reaction Ir(EtCp)(cod)* → Ir(cyclo[C(CHCH3)CHCHCHCH])(cod)* + H* on Ir(111) precovered with 7.4 O per nm², 1.61 nm² cell, cod: 1,5-cyclooctadiene by harmonic transition-state theory on rev-vdW-DF2 (remark: this method missed its lab check on clean surfaces' barriers; may be too fast, as any rise to the separated fragments isn't counted) → log10 of the reaction probability per collision from the gas (300 °C, if the layer doesn't block it) -3.8
the reaction Cu(acac)2* → Cu(CH3C(O)CHC(CH2)O)(acac)* + H* on Al-terminated θ-CuAl2(001) precovered with 21.9 Cu per nm², 1.83 nm² cell, acac: acetylacetonate by harmonic transition-state theory on rev-vdW-DF2 (remark: this method missed its lab check on clean surfaces' barriers; counts from the reactant's rearranged layer; the top may be too high, as its layer is in a higher form than the reactant's; the layer is metastable; may be too fast, as any rise to the separated fragments isn't counted) → log10 of the reaction probability per collision from the gas (300 °C) 0.0
reaction Rh(acac)(CO)2* → Rh(acac)(CO)* + CO* on Rh(111) precovered with 23.5 B per nm², 1.57 nm² cell, acac: acetylacetonate by harmonic transition-state theory on rev-vdW-DF2 (remark: this method missed its lab check on clean surfaces' barriers; the layer has a lower arrangement that the search missed; the surface itself rearranges; the search may have missed a lower arrangement of the layer; only an estimate, as no saddle converged; may be too fast, as any rise to the separated fragments isn't counted) → log10 of the reaction probability per collision from the gas (300 °C) 0.0
the reaction Al(CH3)3* → Al(CH3)2* + CH3* on Al/Co-terminated CoAl(110) precovered with 14.3 Al per nm², 0.91 nm² cell by harmonic transition-state theory on r²SCAN+rVV10//rev-vdW-DF2 (remark: the same calculation in rev-vdW-DF2 missed its lab check on clean surfaces' barriers; no saddle, as the path falls straight to the products; the slab's lower magnetic state isn't used; may be too fast, as any rise to the separated fragments isn't counted; DFT didn't follow the whole path) → log10 of the reaction probability per collision from the gas (300 °C) 0.0
reaction Mo((CH3)3CN)2(N(CH3)2)2* → Mo((CH3)3CN)2(CH3NCH2)(N(CH3)2)* + H* on Mo(110) precovered with 1.1 (CH3)3CN per nm², supercell area of 1.75 nm² by harmonic transition-state theory on RPBE//rev-vdW-DF2 (remark: may be too fast, as any rise to the separated fragments isn't counted) → log10 of the reaction probability per collision from the gas (300 °C, if the layer doesn't block it) -18.6
reaction Ru(cymene)(tmm)* → Ru(CH2C(CH)CH2)(cymene)* + H* on Ru(0001) precovered with 10.1 H per nm², 1.59 nm² cell, cymene: p-cymene, tmm: trimethylenemethane by harmonic transition-state theory on optB88-vdW//rev-vdW-DF2 (remark: the same calculation in rev-vdW-DF2 missed its lab check on clean surfaces' barriers; the search may have missed a lower arrangement of the layer; any barrier to entering the layer is left out; may be too fast, as any rise to the separated fragments isn't counted) → log10 of the reaction probability per collision from the gas (300 °C, if the layer doesn't block it) 0.0
reaction N2* → 2 N* on Si-terminated tetragonal MoSi2(112) precovered with 16.9 Si per nm², supercell area of 1.24 nm² by harmonic transition-state theory on r²SCAN+rVV10//rev-vdW-DF2 (remark: the same calculation in rev-vdW-DF2 missed its lab check on clean surfaces' barriers; the layer has a lower arrangement that the search missed; the surface itself rearranges; counts from the reactant's rearranged layer) → log10 of the reaction probability per collision from the gas (300 °C) -7.6
the reaction SiF2I2* → SiFI2* + F* on Si-terminated tetragonal WSi2(112) by harmonic transition-state theory on RPBE//rev-vdW-DF2 (remark: a lower path, on which other bonds change too, may exist) → log10 of the reaction probability per collision from the gas (300 °C) -16.2
the reaction SiH4* → SiH3* + H* on Si-terminated C54-TiSi2(111) precovered with 4.4 CH3CH(CH3)O per nm², 1.36 nm² cell by harmonic transition-state theory on optB88-vdW//rev-vdW-DF2 (remark: the same calculation in rev-vdW-DF2 missed its lab check on clean surfaces' barriers; the layer has a lower arrangement that the search missed; the surface itself rearranges; counts from the reactant's rearranged layer; the top may be too high, as its layer is in a higher form than the reactant's; the search may have missed a lower arrangement of the layer) → log10 of the reaction probability per collision from the gas (300 °C, if the layer doesn't block it) -9.0
transfer of one chlorine atom from ScCl$_{3}$* to the surface, leaving ScCl$_{2}$*, on Al/Sc-terminated Al$_{3}$Sc(111) with Sc preadsorbed at an areal density of 10.3 nm⁻², supercell area of 1.16 nm² by harmonic transition-state theory on rev-vdW-DF2 (remark: this method missed its lab check on clean surfaces' barriers; may be too fast, as any rise to the separated fragments isn't counted) → log10 of the reaction probability per collision from the gas (300 °C) 0.0
reaction O2* → 2 O* on Ru/Si-terminated CsCl-type RuSi(110) precovered with 13.4 O per nm², supercell area of 0.97 nm² by harmonic transition-state theory on optB88-vdW//rev-vdW-DF2 (remark: the same calculation in rev-vdW-DF2 missed its lab check on clean surfaces' barriers; the layer has a lower arrangement that the search missed; the surface itself rearranges; the layer rearranges into a higher form than its reference, and a lower one may exist; may include a further rebuilding of the surface; the path may rise further; any barrier to entering the layer is left out; only an estimate, as no saddle converged) → log10 of the reaction probability per collision from the gas (300 °C, if the layer doesn't block it) 0.0
the reaction C2H2* → CHC* + H* on Si/Ti-terminated Ti5Si3(0001) by harmonic transition-state theory on optB88-vdW//rev-vdW-DF2 (remark: the same calculation in rev-vdW-DF2 missed its lab check on barriers; its magnetic state may differ from rev-vdW-DF2's; the program warned about an electronic state; the barrier may be too low, as DFT didn't follow the whole path) → log10 of the reaction probability per collision from the gas (300 °C) 0.0